transition-state theory on rev-vdW-DF2//r2SCAN+rVV10 gives the etch step (*N)2(*NH)Si(OH) + H2O(g) → (*N)(*NH)Si(OH)2 + *NH (H2O breaking the Si-N back bond (to *N)) on amorphous Si3N4 functionalized with NH2 (4.3/nm²) and NH (4.3/nm²) (central Si with r(Si–O) = 1.64 Å and r(Si–N) = 1.71, 1.79, 1.86 Å before reaction, scissile bond 1.86 Å, A_cell = 1.16 nm²) (remark: r2SCAN+rVV10 missed its lab check on barriers; a higher saddle may lie on the way; its edge-sharing tetrahedra may be unusually reactive; one patch of a glass that a learned potential made; one site of one small amorphous model; the surface is metastable, as it has a lower form) a log10 of the rate of crossing the barrier in s⁻¹ (from the gas at 1 Torr, per free site, 250 °C) of -6.7, a log10 of the rate of crossing the barrier in s⁻¹ (from the gas at 1 Torr, per free site, 600 °C) of -3.2, a log10 of the rate constant of crossing the barrier in s⁻¹ (from the adsorbed state, 25 °C) of -14.1, a log10 of the rate constant of crossing the barrier in s⁻¹ (from the adsorbed state, 250 °C) of -2.9 and a log10 of the rate constant of crossing the barrier in s⁻¹ (from the adsorbed state, 600 °C) of 3.0.
transition-state theory on RPBE//r2SCAN+rVV10 gives the etch step (*Ge)Ge(OH)3 + H2O(g) → *GeH + Ge(OH)4(g) (H2O breaking the last Ge-Ge back bond; once the site has reacted with 2 H2O) on (100) germanium with a 2×1 dimer reconstruction and every dimer atom singly H-terminated (in-plane cell area of 1.28 nm²) (remark: r2SCAN+rVV10 missed its lab check on barriers) a log10 of the rate of crossing the barrier in s⁻¹ (from the gas at 1 Torr, per free site, 25 °C) of -23.0, a log10 of the rate of crossing the barrier in s⁻¹ (from the gas at 1 Torr, per free site, 250 °C) of -12.3 and a log10 of the rate of crossing the barrier in s⁻¹ (from the gas at 1 Torr, per free site, 600 °C) of -6.5.
transition-state theory on RPBE//r2SCAN+rVV10 predicts that the reaction GeH4(g) → GeH3* + H* (dissociative adsorption) at two top atoms that face each other across a trough (bare Si and bare Si) on H-covered Si(110) surface, apart from the reacting sites (surface supercell of 1.25 nm²) (remark: r2SCAN+rVV10 missed its lab check on barriers; a barrierless path may exist; the saddle may be that of another motion) has a log10 of the rate of crossing the barrier in s⁻¹ (from the gas at 1 Torr, per free site, 400 °C) of 0.2, a log10 of the rate of crossing the barrier in s⁻¹ (from the gas at 1 Torr, per free site, 600 °C) of 0.8, a log10 of the rate of crossing the barrier in s⁻¹ (from the gas at 1 Torr, per free site, 800 °C) of 1.3 and a log10 of the rate of crossing the barrier in s⁻¹ (from the gas at 1 Torr, per free site, 1000 °C) of 1.6.
transition-state theory on r2SCAN+rVV10 predicts that the reaction O-H* + InMe3 → O-InMe2* + CH4 (first ligand exchange) on α-SiO2(10-10) quartz with 7.6 vicinal Si–OH per nm² (surface supercell of 1.31 nm²) (remark: this method missed its lab check on barriers) has a log10 of the rate of crossing the barrier in s⁻¹ (from the gas at 1 Torr, per free site, 200 °C) of 4.4, a log10 of the rate of crossing the barrier in s⁻¹ (from the gas at 1 Torr, per free site, 300 °C) of 3.5, a log10 of the rate of crossing the barrier in s⁻¹ (from the gas at 1 Torr, per free site, 400 °C) of 3.0, a log10 of the rate constant of crossing the barrier in s⁻¹ (from the adsorbed state, 100 °C) of 8.6, a log10 of the rate constant of crossing the barrier in s⁻¹ (from the adsorbed state, 200 °C) of 9.4 and a log10 of the rate constant of crossing the barrier in s⁻¹ (from the adsorbed state, 300 °C) of 9.9.